First-principles data

Within ωB97M-V/SMD//B3LYP-D4, the aqueous cleavage of the Si-O bond of Si(OH)2F-OSi(OH)3 (a cluster model of SiO2) by HF (1 further explicit water, etchant at 1 mol/L, associative path) (remark: this method missed its lab check; the change with temperature is unreliable) is found to have an effective activation Gibbs energy at 80 °C (maximum rise above the lowest preceding minimum, reactants included) of 64.9 kJ/mol and a base-10 logarithm of the per-bond Eyring rate in s⁻¹ at 80 °C and an etchant concentration of 1 mol L⁻¹ of 3.3.
Within HSE06 hybrid DFT, an O vacancy near the interface of GeO2 on Ge(001) (model 2) (1.5 Å into the Ge from interface 1, total charge 0, reaction: Ge-Ge + H2 → Ge-H + H-Ge) (remark: one path at one site in one model; not checked against measurements) is found to have an initial-state energy on the reaction path, measured from the bare neutral site and isolated H₂ of 0.10 eV and an ETS relative to neutral site + H₂(g) of 2.64 eV.
Within r²SCAN+rVV10, the band of the antisymmetric C-H stretch of CH3 bonded to C (one mode per cell) at the reacting site after the step Hf-O-H* + ZnEt2 → Hf-O-ZnEt* + C2H6 (earlier: HfCl4 binds at O-H and loses Cl as HCl, then H2O replaces the grafted group's Cl with OH, releasing HCl (three times)) on α-cristobalite SiO2(101) with 4.9 single silanols per nm² (1.6 nm² cell) (remark: the product may have lower forms) is found to have a bond length averaged over the stretching bonds of 1.094 Å and a Cartesian interatomic force constant along the bond of 29.7 eV/Å².
the oxidation of the Si–H bond in the silicon cluster model Si(SiH₃)₃–H by aqueous H₂O₂ (1 explicit waters beyond the reactants, c(etchant) = 1 mol/L, multistep oxidation) was studied in ωB97M-V/C-PCM//B3LYP-D4 (remark: this method missed its lab check), where its Gibbs free energy of the reactant complex relative to the separated reactants at 25 °C equals 35.0 kJ/mol, its free energy of the Si–O bond-forming transition state TS1 relative to the isolated reactants at 25 °C equals 153.4 kJ/mol, its G_rel of the intermediate (adduct, 25 °C, separated reactants as reference) equals 149.1 kJ/mol, its ΔG(TS2) vs. separated reactants (H–O forming, Si–H and O–O breaking, 25 °C) equals 164.5 kJ/mol and its product-complex free energy at 25 °C, referenced to the free reactants equals -374.1 kJ/mol.
A Zn atom (bonded to 4 O; 3.53 Å from the defect) at interstitial H (charge -1; as a hydroxyl; nearest metals Ga at 2.3 Å, In at 2.5 Å, Ga at 2.5 Å, In at 2.6 Å and In at 2.9 Å) in amorphous In-Ga-Zn-O (In:Ga:Zn = 3:2:1) was studied in r2SCAN meta-GGA (remark: such values missed their lab check; a learned potential made the glass; metals trap two of the electrons, and in HSE06 such forms are almost never as stable as charge +1; includes a lasting rearrangement of the glass), where its C_Q (e²qQ/h) of ⁶⁷Zn equals -23.2 MHz and its η (EFG) equals 0.47.
A nearest-neighbor Ti_Al–Si_Al pair in wurtzite AlN (P6₃mc) (charge +1, spin 1/2, about C1 symmetry, nucleus: Al with 4 N at 1.87 to 1.95 Å, 3.17 Å from the atom with the most spin) was studied in PBEsol on HSE06 geometries, where its Voronoi atomic spin population ρ equals 0.011 electrons.
An O atom (bonded to 2 In and 1 Ga; 3.68 Å from the defect) at interstitial H (charge -1; as H on metal; nearest metals In at 1.7 Å, In at 2.3 Å, Ga at 3.0 Å, In at 3.1 Å and Ga at 3.1 Å) in amorphous In-Ga oxide (In:Ga = 1:2) was studied in LAK on r²SCAN geometries (remark: such values missed their lab check; a learned potential made the glass; usually not the lowest form at this charge), where its ¹⁷O C_Q equals 3.64 MHz.
A nearest-neighbor Al_Si–Al_Si pair in sinoite (Si₂N₂O) (charge +1, spin 3/2, about C1 symmetry, nucleus: Al with 1 O at 1.68 Å and 3 N at 1.80 to 1.90 Å, part of the defect, 1.86 Å from the atom with the most spin) was studied in PBEsol on HSE06 geometries (remark: not a gapped ground state in this method), where its Voronoi atomic spin population ρ equals 0.002 electrons.
outward oxygen transport at the MoSi₂(112) surface (tetragonal phase, Si termination) (oxygen overlayer of 9.7 atoms/nm² (8 per cell), most loosely bound atom migrating from its most stable interstitial site in the top 2.15 Å to its most stable adsorption site, others left adsorbed) was studied in BEEF-vdW + harmonic transition-state theory on rescaled rev-vdW-DF2 geometries and vibrations (remark: not checked against measurements; the layer reconstructs the surface, and other reconstructions may be lower; a whole plane shifted sideways, so it may depend on the slab's size; metastable, as a structure with a displaced host atom lies over 1 eV lower), where its rate constant at 200 °C expressed as log₁₀(k/s⁻¹) equals 9.5, its rate constant at 300 °C expressed as log₁₀(k/s⁻¹) equals 10.1 and its rate constant at 400 °C expressed as log₁₀(k/s⁻¹) equals 10.5.
Within DFT-LDA, a bilayer of WSiGeN4 (N-Ge-N-W-N-Si-N from the bottom) on WSiGeN4 (N-Si-N-W-N-Ge-N from the bottom) in AbBcBbA AcCbCcA stacking (bottom-up stacking notation, uppercase anions) (remark: not checked against measurements) is found to have an energy above the AbBcBbA BaAcAaB stacking of 64.47 meV per unit cell and a van der Waals gap (distance between facing atomic planes) of 3.523 Å.
an In vacancy near the Al₂O₃/InP(001) interface with In termination (distance into InP from interface 1 of 1.2 Å, interface 1 being the upper (001) face of InP with cation termination, against Al₂O₃, neighbours 2 O + 2 P) was studied in HISS (remark: one site in one model; a metastable level in HSE06; the defect moves or rebonds away from this site; a charge may be bound only by the small cell; the same calculation in HSE06 missed its lab check), where its Fermi level position above the InP VBM where the stable charge state changes between +3 and +2 equals 0.90 eV.
CH₂CHCHCH₂ adsorbed on the Ir (100) facet was studied in optB88-vdW//rev-vdW-DF2 (remark: the same calculation in rev-vdW-DF2 missed its lab check), where its adsorbate binding energy (negative = attractive) equals -2.94 eV and its formation energy ΔEf with respect to gaseous CH₄ and H₂ equals 1.76 eV.
Within r²SCAN+rVV10//rev-vdW-DF2, the reaction CH3CH(CH3)OH* → CH3CH(CH2)OH* + H* on Rh(111) precovered with 1.9 (EtCp) per nm² (1.57 nm² cell) (remark: the same calculation in rev-vdW-DF2 missed its lab check on clean surfaces' barriers; any barrier to entering the layer is left out; the slab's lower magnetic state isn't used) is found to have an ETS − E(gas-phase reactant) of -0.05 eV.
A surface O atom (bonded to 2 Hf, and to Mo of the adsorbate; 0.1 Å above the adsorbate-free surface's top heavy atom) beside intact adsorbed MoOCl4 on HfO₂(1̄11) (monoclinic, clean surface) (surface coverage 0.76 nm⁻²) was studied in HSE06 ΔSCF on r²SCAN+rVV10 geometries (remark: its lab check passed, but had no case like this), where its O 1s BE (vs. E_vac of the adsorbate-free surface, one-point calibration to experiment) equals 536.26 eV and its binding energy offset of the oxygen 1s photoemission peak from the substrate's own peak equals 0.78 eV.
An O atom (neighbours Ga at 1.85 Å (which has 4 O), Zn at 1.90 Å (4 O), Ga at 1.93 Å (3 O); 3.07 Å from the defect) at an O vacancy (charge 0; the missing O was bonded to 1 Ga and 2 Zn; nearest metals Zn at 1.6 Å, Ga at 1.6 Å, Zn at 2.1 Å, Zn at 3.3 Å and Ga at 3.3 Å) in amorphous In-Ga-Zn-O (In:Ga:Zn = 1:1:2) (broadening width 1 eV, energies corrected to reproduce the experimental peak in ZnO) was studied in r²SCAN with half a core hole (remark: such values missed their lab check; a learned potential made the glass; includes a lasting rearrangement of the glass), where its oxygen K-edge photoabsorption onset (defined by σ reaching 0.25 Mb) equals 531.88 eV, its centre of gravity of the oxygen K-edge X-ray absorption spectrum over 528–548 eV equals 538.95 eV, its O K-edge XAS peak position (1st of 3 peaks) equals 536.2 eV, its energy of the 2nd of 3 maxima in the oxygen K-edge X-ray absorption spectrum equals 539.5 eV and its energy of the 3rd of 3 peaks in the O K-edge XAS spectrum equals 545.5 eV.
Within r2SCAN meta-GGA, interstitial F in amorphous In-Ga-Zn oxide (In:Ga:Zn = 4:2:3) (mean over sites) (remark: a learned potential made the glass; not checked against measurements; a lower hop is often missed; one hop doesn't show how mobile it is) is found to have a lowest single-jump migration energy of F (charge -1) of 1.33 eV.